First-principles data

Compound; Symmetry; Case; Functional; Remark; Result
Pt5Al3; Pbam, No. 55; -; HSE06; -; density of states within about 0.4 eV of the Fermi energy 0.228 states/eV per atom
Ti2Co3NiAl10; Amm2, No. 38; -; HSE06; -; density of states within about 0.4 eV of the Fermi energy 0.285 states/eV per atom
Sr3Ca3Ge10; C2, No. 5; -; HSE06; -; density of states within about 0.4 eV of the Fermi energy 0.315 states/eV per atom
Fe6NiIrAl8; I4/mmm, No. 139; -; PBEsol; -; "density of states within about 0.4 eV of the Fermi energy 0.872 states/eV per atom; near-E_F spin polarization -47.35 %; max. atomic spin moment m_s 0.788 μ_B; orbital magnetic moment of the most magnetic element 0.034 μ_B"
Nb2MoAl; P4_2/mmc, No. 131; -; LDA; -; density of states within about 0.4 eV of the Fermi energy 0.804 states/eV per atom
LuMoO4; I41/amd; -; PBEsol; -; "density of states within about 0.4 eV of the Fermi energy 0.515 states/eV per atom; near-E_F spin polarization 63.40 %; max. atomic spin moment m_s 0.365 μ_B"
NbW2MoSe8; P3m1; -; LDA; -; density of states within about 0.4 eV of the Fermi energy 0.240 states/eV per atom
Gd3HfO; P-4m2, No. 115; -; r2SCAN; -; "density of states within about 0.4 eV of the Fermi energy 0.796 states/eV per atom; arithmetic mean of the Voigt and Reuss shear moduli 42.44 GPa; Hill Young's modulus E_H 105.4 GPa; single-crystal elastic constant C11 103.4 GPa; single-crystal elastic constant C12 45.54 GPa; single-crystal elastic constant C13 50.99 GPa"
WCo3; R-3m, No. 166; -; PBEsol; -; "density of states within about 0.4 eV of the Fermi energy 0.833 states/eV per atom; near-E_F spin polarization -5.27 %; max. atomic spin moment m_s 0.261 μ_B"
Ta2NbWCo8; P-4m2, No. 115; -; MS2; -; density of states within about 0.4 eV of the Fermi energy 1.344 states/eV per atom
Ga2SbP2As; Pmm2, No. 25; on the lattice of Ga2AlP2As; r2SCAN; -; density of states within about 0.4 eV of the Fermi energy 0.416 states/eV per atom
Au8In3Sn; R3m; -; PBEsol; -; density of states within about 0.4 eV of the Fermi energy 0.417 states/eV per atom
Fe2NiB; I-4; +1% uniaxial strain along [001]; r2SCAN+rVV10; -; "density of states within about 0.4 eV of the Fermi energy 0.640 states/eV per atom; near-E_F spin polarization -50.59 %; max. atomic spin moment m_s 2.758 μ_B"
MoAg7; I4/mmm; -; LDA; not the ground state; "density of states within about 0.4 eV of the Fermi energy 0.673 states/eV per atom; max. atomic spin moment m_s 2.313 μ_B"
Nb2Sn3SSe9; P3m1; -; LDA; -; density of states within about 0.4 eV of the Fermi energy 0.315 states/eV per atom
SiTe2; Pa-3, No. 205; -; HISS; -; density of states within about 0.4 eV of the Fermi energy 0.462 states/eV per atom